We ran HSE06 hybrid DFT on Mn on Ga's site next to interstitial Be in wurtzite GaN [P63mc] (charge +2, spin 2, about Cs symmetry, nucleus: Ga with 4 N at 1.94 to 1.95 Å, 3.18 Å from the atom with the most spin, mean of 2 alike) (remark: the isotropic part lacks core polarization) and found that its smallest-magnitude principal value of the ⁶⁹Ga hyperfine tensor is 12.6 MHz, its intermediate-magnitude principal value of the ⁶⁹Ga hyperfine tensor is 13.4 MHz and its principal value of A(⁶⁹Ga) with the greatest magnitude is 16.1 MHz.